Simulation summary

HSE06 hybrid DFT predicts that the As_N–F_i pair in wurtzite gallium mononitride (charge 0, spin 1/2, about Cs symmetry, nucleus: Ga with 4 N at 1.93 to 1.95 Å, 4.5 Å from the atom with the most spin, mean of 2 alike) (remark: this charge is never the stable one; rough, as it's sensitive to the k-mesh; the isotropic part lacks core polarization) has an isotropic hyperfine parameter a(⁶⁹Ga) of -9.14 MHz and a dipolar hyperfine coupling T(⁶⁹Ga) (A∥ = A_iso + 2T) of 1.99 MHz.